Task: estimate the PBEsol result for perovskite-type BaTiO3 in which yttrium replaces 1 of the titanium atoms and fluorine replaces 1 of the oxygen atoms in 8 formula units (lowest-energy configuration found, zero stress, space group P1, pseudocubic axes with a ≤ b ≤ c) (remark: the same calculation in r2SCAN+rVV10 missed its lab check; the cell is polar, so this may be a frozen ferroelectric's response).
Answer: relative contribution of the soft mode to the lattice dielectric constant along a 0.21, soft-mode fraction of the ionic dielectric tensor component ε_ion,bb 0.18 and soft-mode dielectric strength normalised to the sum over all polar phonons (E ∥ c) 0.25

Task: estimate the LDA result for an anatase cell of 8 TiO2 units with 1 La and 1 Ta occupying Ti positions (energetically preferred among sampled configurations, mechanically free, P1 structure, axes a ≤ b of the anatase parent cell) (remark: the same calculation in r2SCAN+rVV10 missed its lab check; the cell is polar, so this may be a frozen ferroelectric's response).
Answer: relative contribution of the soft mode to the lattice dielectric constant along a 0.12 and soft-mode dielectric strength normalised to the sum over all polar phonons (E ∥ c) 0.21